First-principles data

At the r2SCAN level, C on O's site with added H near the interface of amorphous Al2O3 on β-Ga2O3(-201) (3.4 Å into the β-Ga2O3 from interface 1) (remark: one site in one model; shallow levels aren't counted; the passivant doesn't stay bonded at the defect; includes a wider rearrangement of the stack; a more oxidized form may be more stable) shows a stable charge with the Fermi level at the VBM of β-Ga2O3 of 5 e and a stable charge with the Fermi level at the CBM of β-Ga2O3 of -1 e.